LiNbO3-type magnesium metastannate (11-20) surface, 7.9 Å film by LDA -> IP 6.8 eV
monoclinic Pb4SnSe2Te3 (010) surface (Cm), 4.4 Å film by PBEsol -> IP 4.7 eV
rhombohedral HgInPSe (11-20) surface (R3m), 8.4 Å film by r2SCAN+SOC -> IP 5.6 eV
InAl3As3Sb (R3m), (11-20) surface, 6.3 Å film by PBEsol -> IP 5.1 eV
monoclinic InHBr (001) surface (C2/m), 13.4 Å film by PBEsol -> IP 5.2 eV
hexagonal calcium mercury oxide (CaHgO2) (P63/mmc), (11-20) face, 5.3 Å film by SOGGA -> IP 4.4 eV
cubic rubidium potassium sodium antimonide (RbKNaSb) (F-43m), (110) face, 5.8 Å film by r²SCAN -> IP 1.9 eV
Sc2AlNbO7 (Cm), (010) surface, 13.3 Å film by HSE06 -> IP 7.3 eV
InAlSe2 (P-1), (010) surface, 10.1 Å film by HSE06 -> IP 5.4 eV
trigonal MnPbTeO6 (11-20) surface (P312), 5.1 Å film by r²SCAN (remark: not the ground state) -> IP 6.7 eV
RbAuC2 (P4/mmm), (110) surface, 15.8 Å film by HSE12+SOC -> IP 5.4 eV
KLi2Sb (Pmmn), (100) surface, 14.2 Å film by r2SCAN+rVV10 -> IP 4.0 eV
monoclinic cadmium mercury sulfide (CdHg2S3) (Cc), (010) face, 12.4 Å film by r²SCAN -> IP 5.9 eV
orthorhombic Pb3S2Se (100) surface (Immm), 10.5 Å film by r²SCAN -> IP 4.5 eV
monoclinic InGeS3 (C2/m), nanosheet, 1 layer by HSE06+D3(BJ) -> IP 6.1 eV
monoclinic Ge2STe (110) surface (P21/m), 13.1 Å film by HSE06 -> IP 5.1 eV
CdZnTe2 (Pmc21), (110) surface, 7.7 Å film by SOGGA -> IP 5.2 eV
orthorhombic Bi2Sb2S3Se3 (Pmc21), nanosheet, 1 layer by r2SCAN+D3(BJ) (remark: doubtful) -> IP 5.7 eV
tetragonal cadmium mercury telluride (CdHg4Te5) (I-4m2), (100) face, 9.2 Å film by LDA -> IP 5.2 eV
hexagonal potassium zinc antimonide (KZnSb) (P63/mmc), (11-20) face, 4.5 Å film by GAM -> IP 3.5 eV
monoclinic YCuSTe (010) surface (P21/c), 3.7 Å film by HSE06 -> IP 4.9 eV
trigonal H2Cd2O3 (P-3m1), nanosheet, 1 layer by HSE06+D3 -> IP 4.6 eV
monoclinic MoSi3C4 (010) surface (Cm), 4.6 Å film by HSE06 -> IP 5.0 eV
rhombohedral ZnInPS (11-20) surface (R3m), 16.0 Å film by vdW-DF2 -> IP 5.7 eV
monoclinic MgPb3S3Se (010) surface (Cm), 10.2 Å film by TASK -> IP 4.8 eV
rhombohedral KBiSSe (11-20) surface (R3m), 6.2 Å film by PBEsol -> IP 4.5 eV
rhombohedral SbAt3 (R-3), nanosheet, 3 layers by rVV10 -> IP 5.8 eV
monoclinic tin selenide (SnSe5) (C2/m), nanosheet, 1 layer by r2SCAN+D3(BJ) -> IP 6.1 eV
tetragonal CaTaNO2 (100) surface (I4/mcm), 8.1 Å film by SOGGA -> IP 4.9 eV
hexagonal tin zinc telluride (SnZnTe2) (P63mc), nanosheet, 2 layers by r2SCAN+D3(BJ) (remark: doubtful) -> IP 5.9 eV
elpasolite K2NaCrF6 (110) surface, 5.8 Å film by PBEsol -> IP 4.2 eV
orthorhombic GaAlNP (110) surface (Pmc21), 6.1 Å film by HISS -> IP 6.5 eV